Computed values

| Compound | System | Method | Remark | Result |
|---|---|---|---|---|
| amorphous Ga-Zn-O with Ga:Zn = 1:5 | Zn atom (bonded to 4 O; 2.87 Å from the defect) at interstitial H (charge -1; as H on metal; nearest metals Zn at 1.6 Å, Zn at 1.6 Å, Zn at 2.8 Å, Zn at 2.9 Å and Zn at 3.2 Å) | r2SCAN | such values missed their lab check; a learned potential made the glass; usually not the lowest form at this charge; includes a lasting rearrangement of the glass | electric quadrupole interaction constant C_Q(⁶⁷Zn) 15.4 MHz; electric-field-gradient (EFG) asymmetry η 0.41 |
| amorphous In-Ga-Zn-O (In:Ga:Zn = 2:1:3) | Zn atom (bonded to 4 O at 1.90 to 2.03 Å), quenched sample no. 3, free of defects | r²SCAN with semicore states | such values missed their lab check; a learned potential made the glass | electric quadrupole interaction constant C_Q(⁶⁷Zn) 26.9 MHz |